Calculated properties

binary-encounter-Bethe (BEB) theory on Hartree-Fock orbitals with an ωB97M-V threshold gives gaseous ReBr5 (name: rhenium pentabromide) (remark: not checked against measurements; its ionization threshold is unsure; Hartree-Fock's electronic state may differ from DFT's) an electron-impact TICS at 70 eV of 23.6 Å², an electron-impact TICS at 100 eV of 22.2 Å², an electron-impact TICS at 200 eV of 16.8 Å², an electron-impact TICS at 500 eV of 9.54 Å² and an electron-impact TICS at 1000 eV of 5.70 Å². binary-encounter-Bethe (BEB) theory on Hartree-Fock orbitals with an ωB97M-V threshold gives gaseous S2Cl2 (name: disulfur dichloride) (remark: not checked against measurements) an electron-impact TICS at 70 eV of 12.6 Å², an electron-impact TICS at 100 eV of 12.0 Å², an electron-impact TICS at 200 eV of 9.20 Å², an electron-impact TICS at 500 eV of 5.23 Å² and an electron-impact TICS at 1000 eV of 3.12 Å².